First-principles data

With PBEsol on HSE06 geometries, we obtain for the Mg(Si)–Ti(Si) complex in beta-silicon nitride (-1 charge state, S = 1/2, symmetry close to C1) an integrated spin density summed over all Mg sites of 0.00 electrons, an integrated spin density summed over all N sites of 0.99 electrons, an integrated spin density summed over all Si sites of 0.02 electrons and an integrated spin density summed over all Ti sites of 0.00 electrons. With r²SCAN on HSE06 geometries, we obtain for Mg on Si's site next to interstitial Na in alpha-quartz SiO2 (space group P3221) (charge 0, spin 1/2, about C1 symmetry) an integrated spin density summed over all Mg sites of -0.01 electrons, an integrated spin density summed over all Na sites of 0.00 electrons, an integrated spin density summed over all O sites of 1.01 electrons and an integrated spin density summed over all Si sites of 0.00 electrons. Calculations on vanadium replacing Mg in magnesium oxide (MgO) (space group Fm3̄m, cubic) (0 charge state, total spin 3/2, nearly octahedral (O_h) symmetry) with hybrid DFT (HSE06) yield an integrated spin density summed over all Mg sites of 0.04 electrons, an integrated spin density summed over all O sites of 0.28 electrons and an integrated spin density summed over all V sites of 2.67 electrons.